TaNbN2 (space group P-6m2) (+3.6% strain applied along the [1-100] axis) was studied in GGA-PBEsol, where its volume equals 11 A^3/atom.
Within GGA-PBEsol, La4MnFe3Si4 (space group P-4m2) (+4.5% isotropic strain within the (110) plane) is found to have a lattice parameter a of 4.124 Å, a c-axis lattice parameter of 14.66 Å, a density ρ of 5.941 g/cm³, a nearest-neighbor distance averaged over all atoms of 2.567 Å, a min. Fe–1NN distance of 2.332 Å and a maximum first-shell bond length around iron of 2.348 Å.
Within PET-OMAD-S (machine-learned potential), Ba2LaNbO6 (space group C2/m) (-1.2% biaxial strain in the (001) plane) is found to have a frequency of the lowest Γ-point optical mode (negative values denote imaginary frequencies) of 82.64 cm⁻¹.
Within LDA (VWN), LuFe6Ge3Si3 (space group P-6m2) is found to have a DOS near E_F (about ±0.4 eV) of 0.865 states/eV per atom, a spin polarization near E_F of -45.93 % and a largest single-site spin moment (m_max) of 1.104 Bohr magnetons.